{"formula": "CoWHf", "sg": "Imma, orthorhombic", "case": "no spin", "xc": "r2SCAN", "heat of formation [eV atom⁻¹]": -0.1}